a shorted capacitor of wurtzite AlN (0001) between IrAl(110) electrodes, 8 cation planes thick, CsCl-type IrAl strained to fit the film, abrupt single-domain model / HSE06 band edges on the r2SCAN+rVV10 line-up (remark: this method missed its lab check; the electrode is strained by up to 5.8%; sensitive to the k-mesh) / n-type Schottky barrier with polarisation pointing away from the interface 3.16 eV / electron injection barrier at the electrode to which the polarization points 3.20 eV / p-type Schottky barrier with polarisation pointing away from the interface 2.51 eV / depth of the valence-band maximum below the electrode Fermi level (P toward the interface) 2.47 eV
a shorted capacitor of wurtzite Ga0.67Sc0.33N (0001) between Ta-ended TaN(111) electrodes, 8 cation planes thick, ordered alloy with zigzag chains of the rarer cation, rock-salt TaN strained to fit the film, single domain / HSE06 band edges on the r2SCAN+rVV10 line-up (remark: this method missed its lab check; the electrode is strained by up to 6.5%; an interface reacted) / n-type Schottky barrier with polarisation pointing away from the interface 2.12 eV / electron injection barrier at the electrode to which the polarization points 1.42 eV / p-type Schottky barrier with polarisation pointing away from the interface 2.14 eV / depth of the valence-band maximum below the electrode Fermi level (P toward the interface) 2.85 eV
a shorted capacitor of wurtzite Al0.75Y0.25N (0001) between N-ended TaN(111) electrodes, 8 cation planes thick, ordered alloy with zigzag chains of the rarer cation, rock-salt TaN strained to fit the film, abrupt single-domain model / HSE06 band edges on the r2SCAN+rVV10 line-up (remark: this method missed its lab check; the electrode is strained by up to 7.8%; an electrode reconstructed) / n-type Schottky barrier with polarisation pointing away from the interface 1.11 eV / electron injection barrier at the electrode to which the polarization points 1.42 eV / p-type Schottky barrier with polarisation pointing away from the interface 2.88 eV / depth of the valence-band maximum below the electrode Fermi level (P toward the interface) 2.57 eV
VN(001)/w-AlN(0001)/VN(001) heterostructure under short-circuit boundary conditions, film: 8 cation layers, single domain, electrodes: cubic (B1) VN strained to film, interfaces: abrupt / HSE06 band edges on the r2SCAN+rVV10 line-up (remark: this method missed its lab check; the electrode is strained by up to 7.3%; an electrode reconstructed; sensitive to spin) / n-type Schottky barrier with polarisation pointing away from the interface 2.09 eV / electron injection barrier at the electrode to which the polarization points 2.21 eV / p-type Schottky barrier with polarisation pointing away from the interface 3.58 eV / depth of the valence-band maximum below the electrode Fermi level (P toward the interface) 3.47 eV
short-circuited NbN(111)/Ga0.67Sc0.33N(0001)/NbN(111) capacitor with a wurtzite film and N-terminated electrodes, monodomain ordered-alloy ferroelectric (zigzag minority-cation chains) 8 cation layers thick, B1 NbN constrained to its in-plane lattice, abrupt interfaces / RPBE on r2SCAN+rVV10 geometries (remark: the same calculation in HSE06 missed its lab check; the electrode is strained by up to 6.2%; an electrode reconstructed) / n-type Schottky barrier with polarisation pointing away from the interface 1.84 eV / electron injection barrier at the electrode to which the polarization points 1.32 eV / p-type Schottky barrier with polarisation pointing away from the interface 1.32 eV / depth of the valence-band maximum below the electrode Fermi level (P toward the interface) 1.84 eV
short-circuited ZrN(111)/Al0.67Sc0.33N(0001)/ZrN(111) capacitor with a wurtzite film and Zr-terminated electrodes, monodomain ordered-alloy ferroelectric (zigzag minority-cation chains) 8 cation layers thick, B1 ZrN constrained to its in-plane lattice, abrupt interfaces / PBEsol on r2SCAN+rVV10 geometries (remark: the same calculation in HSE06 missed its lab check; a band edge may be pinned at the Fermi level) / n-type Schottky barrier with polarisation pointing away from the interface 0.62 eV / electron injection barrier at the electrode to which the polarization points 0.22 eV / p-type Schottky barrier with polarisation pointing away from the interface 2.10 eV / depth of the valence-band maximum below the electrode Fermi level (P toward the interface) 2.50 eV
wurtzite AlN(0001) thin-film capacitor with its top and bottom Pt(111) electrodes shorted together, tFE = 6 cation layers, Pt (FCC) strained to match the FE, single domain, abrupt metal/FE interfaces / HSE06 band edges on the r2SCAN+rVV10 line-up (remark: this method missed its lab check; the film is so thin that its interfaces distort its middle; an electrode reconstructed) / n-type Schottky barrier with polarisation pointing away from the interface 3.59 eV / electron injection barrier at the electrode to which the polarization points 3.61 eV / p-type Schottky barrier with polarisation pointing away from the interface 2.08 eV / depth of the valence-band maximum below the electrode Fermi level (P toward the interface) 2.06 eV
shorted metal-ferroelectric-metal structure of Pca2_1 HfO2(001) with Ta-terminated TaC(111) as top and bottom electrodes, d = 8 cation planes, B1-phase TaC strained to be commensurate with the film, one domain, abrupt junctions, P referred to the cubic fluorite parent phase / LDA on r2SCAN+rVV10 geometries (remark: the same calculation in HSE06 missed its lab check) / n-type Schottky barrier with polarisation pointing away from the interface 1.10 eV / electron injection barrier at the electrode to which the polarization points 1.67 eV / p-type Schottky barrier with polarisation pointing away from the interface 3.24 eV / depth of the valence-band maximum below the electrode Fermi level (P toward the interface) 2.67 eV
a shorted capacitor of tetragonal (P4mm) BaTiO3 (001) between Ir(001) electrodes, 17 cation planes thick, ending in BaO, fcc Ir strained to fit the film, abrupt single-domain model / PBEsol on r2SCAN+rVV10 geometries (remark: the same calculation in HSE06 missed its lab check; carriers spilled into the film in r2SCAN+rVV10, so barriers and fields reflect a pinned band edge, not the interface) / n-type Schottky barrier with polarisation pointing away from the interface -0.30 eV / electron injection barrier at the electrode to which the polarization points 0.60 eV / p-type Schottky barrier with polarisation pointing away from the interface 2.14 eV / depth of the valence-band maximum below the electrode Fermi level (P toward the interface) 1.24 eV
short-circuited Pt(001)/BaTiO3(001)/Pt(001) capacitor with a tetragonal P4mm film, 16 cation planes thick, ending in TiO2 below and BaO above, fcc Pt strained to fit the film, abrupt single-domain model, polarized toward the top interface / PBEsol with a finer k-mesh on r2SCAN+rVV10 geometries (remark: the same calculation in HSE06 missed its lab check) / n-type Schottky barrier with polarisation pointing away from the interface 0.32 eV / electron injection barrier at the electrode to which the polarization points 0.85 eV / p-type Schottky barrier with polarisation pointing away from the interface 1.52 eV / depth of the valence-band maximum below the electrode Fermi level (P toward the interface) 0.99 eV
short-circuited Pd(001)/KNbO3(001)/Pd(001) capacitor with a tetragonal P4mm film, 17 cation planes thick, ending in KO, fcc Pd strained to fit the film, abrupt single-domain model / RPBE on r2SCAN+rVV10 geometries (remark: the same calculation in HSE06 missed its lab check) / n-type Schottky barrier with polarisation pointing away from the interface 1.30 eV / electron injection barrier at the electrode to which the polarization points 0.61 eV / p-type Schottky barrier with polarisation pointing away from the interface 0.33 eV / depth of the valence-band maximum below the electrode Fermi level (P toward the interface) 1.02 eV
a shorted capacitor of tetragonal (P4mm) PbTiO3 (001) between Cr(001) electrodes, 17 cation planes thick, ending in TiO2, bcc Cr strained to fit the film, abrupt single-domain model / RPBE on r2SCAN+rVV10 geometries (remark: the same calculation in HSE06 missed its lab check; carriers spilled into the film in r2SCAN+rVV10, so barriers and fields reflect a pinned band edge, not the interface) / n-type Schottky barrier with polarisation pointing away from the interface 0.19 eV / electron injection barrier at the electrode to which the polarization points -0.29 eV / p-type Schottky barrier with polarisation pointing away from the interface 1.55 eV / depth of the valence-band maximum below the electrode Fermi level (P toward the interface) 2.02 eV
ferroelectric o-phase (Pca21) Hf0.5Zr0.5O2 (001) layer between two grounded Mo (110) contacts, 8 cation planes thick, ordered alloy, bcc Mo strained to fit the film, abrupt single-domain model, polarization counted from cubic fluorite, with 1 O added for each outermost cation at its top interface, polarized toward the top interface / PBEsol with a finer k-mesh on r2SCAN+rVV10 geometries (remark: the same calculation in HSE06 missed its lab check) / n-type Schottky barrier with polarisation pointing away from the interface 1.35 eV / electron injection barrier at the electrode to which the polarization points 1.34 eV / p-type Schottky barrier with polarisation pointing away from the interface 2.69 eV / depth of the valence-band maximum below the electrode Fermi level (P toward the interface) 2.70 eV
WSi2(110)/w-AlN(0001)/WSi2(110) heterostructure under short-circuit boundary conditions, 8 cation planes thick, tetragonal WSi2 strained to fit the film, abrupt single-domain model / LDA on r2SCAN+rVV10 geometries (remark: the same calculation in HSE06 missed its lab check; an electrode reconstructed) / n-type Schottky barrier with polarisation pointing away from the interface 2.30 eV / electron injection barrier at the electrode to which the polarization points 2.58 eV / p-type Schottky barrier with polarisation pointing away from the interface 2.03 eV / depth of the valence-band maximum below the electrode Fermi level (P toward the interface) 1.74 eV
a shorted capacitor of tetragonal (P4mm) BaTiO3 (001) between TiN(001) electrodes, 16 cation planes thick, ending in TiO2 below and BaO above, rock-salt TiN strained to fit the film, abrupt single-domain model, polarized toward the top interface / r2SCAN+rVV10 (remark: the same calculation in HSE06 missed its lab check; the electrode is strained by up to 6.1%; carriers spilled into the film in r2SCAN+rVV10, so barriers and fields reflect a pinned band edge, not the interface) / n-type Schottky barrier with polarisation pointing away from the interface -0.02 eV / electron injection barrier at the electrode to which the polarization points -0.21 eV / p-type Schottky barrier with polarisation pointing away from the interface 2.24 eV / depth of the valence-band maximum below the electrode Fermi level (P toward the interface) 2.43 eV
a shorted capacitor of wurtzite Al0.75Sc0.25N (0001) between Hf(0001) electrodes, 8 cation planes thick, ordered alloy with zigzag chains of the rarer cation, hcp Hf strained to fit the film, single domain / TASK on r2SCAN+rVV10 geometries (remark: the same calculation in HSE06 missed its lab check; an interface reacted) / n-type Schottky barrier with polarisation pointing away from the interface 1.32 eV / electron injection barrier at the electrode to which the polarization points 2.19 eV / p-type Schottky barrier with polarisation pointing away from the interface 3.51 eV / depth of the valence-band maximum below the electrode Fermi level (P toward the interface) 2.64 eV
shorted metal-ferroelectric-metal structure of Pca2_1 Hf0.5Zr0.5O2(001) with Ti-terminated TiN(111) as top and bottom electrodes, film thickness 10 cation planes, ordered cation arrangement, misfit strain taken up by rock-salt TiN, sharp interfaces, no domain walls, P measured from cubic fluorite / spin-polarized r2SCAN+rVV10 on geometries relaxed without spin (remark: the same calculation in HSE06 missed its lab check; the film became distorted at an interface) / n-type Schottky barrier with polarisation pointing away from the interface 0.78 eV / electron injection barrier at the electrode to which the polarization points 0.48 eV / p-type Schottky barrier with polarisation pointing away from the interface 3.80 eV / depth of the valence-band maximum below the electrode Fermi level (P toward the interface) 4.11 eV
short-circuited Cu(001)/PbZr0.5Ti0.5O3(001)/Cu(001) capacitor with a tetragonal P4mm film, 17 cation planes thick, ending in PbO, ordered alloy, fcc Cu strained to fit the film, single domain / PBEsol on r2SCAN+rVV10 geometries (remark: the same calculation in HSE06 missed its lab check; an interface reacted) / n-type Schottky barrier with polarisation pointing away from the interface 0.90 eV / electron injection barrier at the electrode to which the polarization points 0.77 eV / p-type Schottky barrier with polarisation pointing away from the interface 1.49 eV / depth of the valence-band maximum below the electrode Fermi level (P toward the interface) 1.61 eV
SrRuO3/t-BaTiO3 (P4mm)/SrRuO3 (001) junction with SrO-terminated electrodes at zero bias (short circuit), 17 cation planes thick, ending in TiO2, cubic perovskite SrRuO3 strained to fit the film, abrupt single-domain model, with Hf in place of all the outermost cations at its top interface, polarized toward the top interface / PBEsol with a finer k-mesh on r2SCAN+rVV10 geometries (remark: the same calculation in HSE06 missed its lab check; a band edge may be pinned at the Fermi level) / n-type Schottky barrier with polarisation pointing away from the interface 0.87 eV / electron injection barrier at the electrode to which the polarization points 0.15 eV / p-type Schottky barrier with polarisation pointing away from the interface 0.94 eV / depth of the valence-band maximum below the electrode Fermi level (P toward the interface) 1.65 eV
short-circuited V(111)/Hf0.5Zr0.5O2(111)/V(111) capacitor with the film in the ferroelectric Pca2_1 phase, 6 cation layers thick, ordered alloy, bcc V strained to match the film, abrupt interfaces, single domain, polarization referenced to cubic fluorite / HSE06 band edges on the r2SCAN+rVV10 line-up (remark: this method missed its lab check; an electrode reconstructed) / n-type Schottky barrier with polarisation pointing away from the interface 1.39 eV / electron injection barrier at the electrode to which the polarization points 1.59 eV / p-type Schottky barrier with polarisation pointing away from the interface 4.34 eV / depth of the valence-band maximum below the electrode Fermi level (P toward the interface) 4.15 eV
ferroelectric o-phase (Pca21) Hf0.5Zr0.5O2 (001) layer between two grounded W (110) contacts, 10 cation layers thick, ordered alloy, bcc W strained to match the film, abrupt interfaces, single domain, polarization referenced to cubic fluorite / LDA on r2SCAN+rVV10 geometries (remark: the same calculation in HSE06 missed its lab check) / n-type Schottky barrier with polarisation pointing away from the interface 1.25 eV / electron injection barrier at the electrode to which the polarization points 1.57 eV / p-type Schottky barrier with polarisation pointing away from the interface 2.74 eV / depth of the valence-band maximum below the electrode Fermi level (P toward the interface) 2.42 eV
short-circuited TiB2/wz-Al0.75Sc0.25N/TiB2 heterostructure (B-terminated electrodes, all layers (0001)-oriented), 8-cation-layer monodomain film, minority cations ordered in zigzag chains, sharp interfaces, AlB2-structure TiB2 electrodes strained to the film lattice / PBEsol with a finer k-mesh on r2SCAN+rVV10 geometries (remark: the same calculation in HSE06 missed its lab check; the electrode is strained by up to 6.8%) / n-type Schottky barrier with polarisation pointing away from the interface 1.14 eV / electron injection barrier at the electrode to which the polarization points 2.33 eV / p-type Schottky barrier with polarisation pointing away from the interface 2.62 eV / depth of the valence-band maximum below the electrode Fermi level (P toward the interface) 1.43 eV
short-circuited Ag(001)/BaTiO3(001)/Ag(001) capacitor with a tetragonal P4mm film, 17 cation planes thick, ending in TiO2, fcc Ag strained to fit the film, abrupt single-domain model / PBEsol with a finer k-mesh on r2SCAN+rVV10 geometries (remark: the same calculation in HSE06 missed its lab check; sensitive to the k-mesh; sensitive to spin; carriers spilled into the film in r2SCAN+rVV10, so barriers and fields reflect a pinned band edge, not the interface) / n-type Schottky barrier with polarisation pointing away from the interface -0.14 eV / electron injection barrier at the electrode to which the polarization points -0.26 eV / p-type Schottky barrier with polarisation pointing away from the interface 1.94 eV / depth of the valence-band maximum below the electrode Fermi level (P toward the interface) 2.05 eV
wurtzite Al0.67Sc0.33N(0001) thin-film capacitor with its top and bottom Mo(110) electrodes shorted together, 8 cation planes thick, ordered alloy with zigzag chains of the rarer cation, bcc Mo strained to fit the film, abrupt single-domain model, with 1 N added for each outermost cation at its top interface, polarized away from the top interface / TASK on r2SCAN+rVV10 geometries (remark: the same calculation in HSE06 missed its lab check; an electrode reconstructed) / n-type Schottky barrier with polarisation pointing away from the interface 2.61 eV / electron injection barrier at the electrode to which the polarization points 1.68 eV / p-type Schottky barrier with polarisation pointing away from the interface 1.19 eV / depth of the valence-band maximum below the electrode Fermi level (P toward the interface) 2.11 eV
a shorted capacitor of wurtzite Al0.67Sc0.33N (0001) between Ti-ended TiB2(0001) electrodes, 8 cation planes thick, ordered alloy with zigzag chains of the rarer cation, AlB2-type TiB2 strained to fit the film, abrupt single-domain model / self-consistent HSE06 on r2SCAN+rVV10 geometries (remark: the same calculation in HSE06 missed its lab check; the electrode is strained by up to 6.8%; sensitive to spin; a hybrid is unreliable in the metal) / n-type Schottky barrier with polarisation pointing away from the interface 0.90 eV / electron injection barrier at the electrode to which the polarization points 2.21 eV / p-type Schottky barrier with polarisation pointing away from the interface 3.44 eV / depth of the valence-band maximum below the electrode Fermi level (P toward the interface) 2.13 eV
KNbO3(001) thin-film capacitor (polar tetragonal P4mm phase) with Rh-terminated RhAl(001) electrodes at zero bias (short circuit), 17 cation layers, KO-terminated, CsCl-type RhAl strained to match the film, abrupt interfaces, single domain / HSE06 band edges on the r2SCAN+rVV10 line-up (remark: this method missed its lab check; the electrode is strained by up to 5.6%; carriers spilled into the film in r2SCAN+rVV10, so barriers and fields reflect a pinned band edge, not the interface) / n-type Schottky barrier with polarisation pointing away from the interface 1.11 eV / electron injection barrier at the electrode to which the polarization points 0.21 eV / p-type Schottky barrier with polarisation pointing away from the interface 1.79 eV / depth of the valence-band maximum below the electrode Fermi level (P toward the interface) 2.70 eV
NbN(110)/w-AlN(0001)/NbN(110) heterostructure under short-circuit boundary conditions, film: 8 cation layers, single domain, electrodes: cubic (B1) NbN strained to film, interfaces: abrupt / TASK on r2SCAN+rVV10 geometries (remark: the same calculation in HSE06 missed its lab check) / n-type Schottky barrier with polarisation pointing away from the interface 3.87 eV / electron injection barrier at the electrode to which the polarization points 3.04 eV / p-type Schottky barrier with polarisation pointing away from the interface 2.12 eV / depth of the valence-band maximum below the electrode Fermi level (P toward the interface) 2.95 eV
shorted metal-ferroelectric-metal structure of Pca2_1 Hf0.5Zr0.5O2(001) with N-terminated MoN(0001) as top and bottom electrodes, single-domain ordered-alloy film of 8 cation layers, abrupt interfaces, NiAs-type MoN coherently strained to the film, cubic fluorite as the polarization reference / PBEsol on r2SCAN+rVV10 geometries (remark: the same calculation in HSE06 missed its lab check; the electrode is strained by up to 8.1%; an electrode reconstructed) / n-type Schottky barrier with polarisation pointing away from the interface 2.27 eV / electron injection barrier at the electrode to which the polarization points 2.61 eV / p-type Schottky barrier with polarisation pointing away from the interface 1.80 eV / depth of the valence-band maximum below the electrode Fermi level (P toward the interface) 1.45 eV
shorted metal-ferroelectric-metal structure of Pca2_1 ZrO2(111) with Mo-terminated MoN(0001) as top and bottom electrodes, monodomain ferroelectric 6 cation layers thick, NiAs-phase MoN strained to be commensurate with it, sharp interfaces, zero of polarization at cubic fluorite / PBEsol with a finer k-mesh on r2SCAN+rVV10 geometries (remark: the same calculation in HSE06 missed its lab check; the film became distorted at an interface) / n-type Schottky barrier with polarisation pointing away from the interface 1.08 eV / electron injection barrier at the electrode to which the polarization points 0.88 eV / p-type Schottky barrier with polarisation pointing away from the interface 2.75 eV / depth of the valence-band maximum below the electrode Fermi level (P toward the interface) 2.95 eV
a shorted capacitor of wurtzite Al0.75Sc0.25N (0001) between Zr-ended ZrN(111) electrodes, 8 cation planes thick, ordered alloy with zigzag chains of the rarer cation, rock-salt ZrN strained to fit the film, abrupt single-domain model / LDA on r2SCAN+rVV10 geometries (remark: the same calculation in HSE06 missed its lab check; a band edge is near the Fermi level in r2SCAN+rVV10, so carriers may spill into the film) / n-type Schottky barrier with polarisation pointing away from the interface 0.13 eV / electron injection barrier at the electrode to which the polarization points 1.16 eV / p-type Schottky barrier with polarisation pointing away from the interface 3.52 eV / depth of the valence-band maximum below the electrode Fermi level (P toward the interface) 2.48 eV
PbTiO3(001) thin-film capacitor (polar tetragonal P4mm phase) with Rh-terminated RhAl(001) electrodes at zero bias (short circuit), 17 cation layers, PbO-terminated, CsCl-type RhAl strained to match the film, abrupt interfaces, single domain / RPBE on r2SCAN+rVV10 geometries (remark: the same calculation in HSE06 missed its lab check; the electrode is strained by up to 7.8%) / n-type Schottky barrier with polarisation pointing away from the interface 0.79 eV / electron injection barrier at the electrode to which the polarization points 0.49 eV / p-type Schottky barrier with polarisation pointing away from the interface 0.99 eV / depth of the valence-band maximum below the electrode Fermi level (P toward the interface) 1.29 eV
short-circuited TiN(111)/Al0.67Sc0.33N(0001)/TiN(111) capacitor with a wurtzite film and Ti-terminated electrodes, 8 cation planes thick, ordered alloy with zigzag chains of the rarer cation, rock-salt TiN strained to fit the film, abrupt single-domain model, with 1/3 N removed for each outermost cation at its top interface, polarized toward the top interface / TASK on r2SCAN+rVV10 geometries (remark: the same calculation in HSE06 missed its lab check; the electrode is strained by up to 5.6%) / n-type Schottky barrier with polarisation pointing away from the interface 0.85 eV / electron injection barrier at the electrode to which the polarization points 0.87 eV / p-type Schottky barrier with polarisation pointing away from the interface 3.08 eV / depth of the valence-band maximum below the electrode Fermi level (P toward the interface) 3.06 eV